{"compound": "ScMnAlS₄", "space_group": "Imma", "method": "r2SCAN", "computed maximum bandgap in the neighbourhood of the Fermi energy [eV]": 0.354, "computed energy separation between the highest filled and lowest empty states [eV]": 0.354}